We ran DFT (r2SCAN) on Mg₂Cu₄SiGeS₆Se₂ [Cm] and found that its effective mass of electrons is 0.28 mₑ.

When ordered Sc₀.₅Ga₀.₅N [P3m1] (at a pressure of 1.5 GPa) is calculated with GLLB-SC, the effective mass of electrons is 0.24 mₑ.

When FeC₄O₄ [Ibam] (at the lattice parameters of RuC₄O₄) is calculated with rev-vdW-DF2 (remark: doubtful), the effective mass of electrons is 6.94 mₑ.

We ran PBEsol+D3 on SrCa4MgS6 [C2/m] (remark: doubtful) and found that its effective mass of electrons is 0.41 mₑ.

We ran DFT-PBEsol on tetragonal platinum(II) sulfide (+1.5% isotropic strain within the (001) plane) and found that its effective mass of electrons is 1.07 mₑ.

When ScBiO₃ [C2/m] is calculated with mBJ, the effective mass of electrons is 1.48 mₑ.

We ran DFT-PBEsol on Pb6SSe4Te [P3m1] (remark: doubtful: the gap is so narrow that the bands may be inverted) and found that its effective mass of electrons is 0.11 mₑ.

We ran hybrid DFT (HSE06) on La₂CdZnBi₂O₂ [P-4m2] and found that its effective mass of electrons is 1.12 mₑ.

We ran AM05 on K2LaNb5O15 [P4/mbm] and found that its effective mass of electrons is 0.78 mₑ.

When ScGa₃Al₃N₇ [Cm] is calculated with DFT (r2SCAN), the effective mass of electrons is 0.28 mₑ.

We ran r2SCAN+D3(BJ)-ATM on Ge₂H₄O₂SSe [Pc] (at a pressure of 3 GPa) and found that its effective mass of electrons is 0.82 mₑ.

When In₄Al₃P₅As₂ [R3m] is calculated with DFT-PBEsol, the effective mass of electrons is 0.09 mₑ.